Calculated properties

Compound & Symmetry & Functional & Surface energy per unit area [J/m^2] \\
\hline
GaNb₄C₂(101̄2) slab & P6₃/mmc, No. 194 & r2SCAN meta-GGA & 2.61 \\